Simulation summary

| Compound | System | Method | Remark | Result |
|---|---|---|---|---|
| vacant Si site near the interface between a pseudomorphic Si0.5Ge0.5 layer and its Si(001) substrate | 0.7 Å deep in Si0.5Ge0.5 from interface 1, site coordinated by 2 Ge and 2 Si | HISS | one site in one model; the same calculation in HSE06 missed its lab check | energy of the 0/-1 transition level relative to the valence-band edge of Si0.5Ge0.5 0.43 eV; energy of the -1/-2 transition level relative to the valence-band edge of Si0.5Ge0.5 0.81 eV |
| vacant O site near the interface of SiO2 on the (001) surface of Si0.5Ge0.5 strained to Si | 2-coordinated site (all Si) in amorphous SiO2, 4.5 Å away from interface 2 | DFT-r2SCAN | one site in one model; one charge is only metastable; the same calculation in HSE06 missed its lab check | energy of the +1/0 transition level relative to the valence-band edge of Si0.5Ge0.5 -2.54 eV |